Calculated properties

crystal & symmetry & case & functional & remark & result \\
\hline
Ga7AlAs8 & F-43m & O on As's site, an ordered alloy, on the 16e site with 1 Al + 3 Ga neighbours at a mean 2.45 Å, with the pure elements as reservoirs & HSE & not checked against measurements & energy of defect formation with the Fermi level at the gap centre -0.68 eV; favored charge state for the Fermi level at the gap center 1 e; formation energy E$_f$ of the defect with charge +1 for a Fermi level at the top of the valence band -1.42 eV; formation energy E$_f$ of the defect with charge -1 for a Fermi level at the top of the valence band 0.51 eV \\
cubic strontium titanate & - & As at the O position, using elemental reference phases for the atomic chemical potentials & rev-vdW-DF2 with HSE06 band edges & not checked against measurements & energy of defect formation with the Fermi level at the gap centre 5.30 eV; favored charge state for the Fermi level at the gap center 5 e \\
MgSe$_8$Zn$_7$ & F$\bar{4}$3m & Br at the Se position, ordered alloy, 16e site, 3 Zn + 1 Mg neighbours at a mean 2.47 Å, pure elements as reservoirs & r2SCAN with HSE06 band edges & not checked against measurements & energy of defect formation with the Fermi level at the gap centre 0.15 eV; favored charge state for the Fermi level at the gap center 1 e \\
cadmium telluride & - & Al interstitial, using elemental reference phases for the atomic chemical potentials & HSE & a lower state may be missing; not checked against measurements & energy of defect formation with the Fermi level at the gap centre 1.73 eV; favored charge state for the Fermi level at the gap center 3 e; formation energy E$_f$ of the defect with charge +3 for a Fermi level at the top of the valence band -0.63 eV \\
Aurivillius-phase strontium bismuth tantalate & Cmc2$_1$ & Ir at the Ta position, using elemental reference phases for the atomic chemical potentials & rev-vdW-DF2 with HSE06 band edges & not checked against measurements & energy of defect formation with the Fermi level at the gap centre 8.36 eV; favored charge state for the Fermi level at the gap center 0.00 e \\
Al$_3$GaP$_4$ & P$\bar{4}$3m & Gd at the Al position, chemically ordered alloy, elemental reservoirs (Δμ$_i$ = 0 for all species) & rev-vdW-DF2 with HSE06 band edges & the guest's 4f shell is frozen; not checked against measurements & energy of defect formation with the Fermi level at the gap centre 0.58 eV; favored charge state for the Fermi level at the gap center 0.00 e \\
zinc telluride & - & Be at the Zn position, using elemental reference phases for the atomic chemical potentials & rev-vdW-DF2 with HSE06 band edges & not checked against measurements & energy of defect formation with the Fermi level at the gap centre 0.14 eV; favored charge state for the Fermi level at the gap center 0.00 e \\
Al$_2$AsSb & P$\bar{4}$m2 & In at the Al position, chemically ordered alloy, elemental reservoirs (Δμ$_i$ = 0 for all species) & HSE & not checked against measurements & energy of defect formation with the Fermi level at the gap centre 0.42 eV; favored charge state for the Fermi level at the gap center 0.00 e; formation energy E$_f$ of the defect with charge 0 for a Fermi level at the top of the valence band 0.42 eV \\
stibnite Sb2S3 & Pnma & Pb on Sb's site, on the 4c site with 6 S neighbours at a mean 2.84 Å, with the pure elements as reservoirs & HSE & not checked against measurements & energy of defect formation with the Fermi level at the gap centre -0.51 eV; favored charge state for the Fermi level at the gap center -1 e; formation energy E$_f$ of the defect with charge +1 for a Fermi level at the top of the valence band -0.47 eV; formation energy E$_f$ of the defect with charge -1 for a Fermi level at the top of the valence band 0.41 eV \\
AlInP$_2$ & P$\bar{4}$m2 & Rh at the In position, using elemental reference phases for the atomic chemical potentials & rev-vdW-DF2 with HSE06 band edges & not checked against measurements & energy of defect formation with the Fermi level at the gap centre 1.35 eV; favored charge state for the Fermi level at the gap center 0.00 e \\
InAl3P4 & P-43m & Ni on In's site, an ordered alloy, with the pure elements as reservoirs & r2SCAN with HSE06 band edges & not checked against measurements & energy of defect formation with the Fermi level at the gap centre 1.56 eV; favored charge state for the Fermi level at the gap center -1 e \\
zirconium silicate & I4$_1$/amd & K at the Si position, dopant-favourable growth limit, (Δμ_K, Δμ_Si) = (-2.85, -7.11) eV with respect to the elements & r2SCAN with HSE06 band edges & not converged with the cell's size; not checked against measurements & energy of defect formation with the Fermi level at the gap centre 6.73 eV \\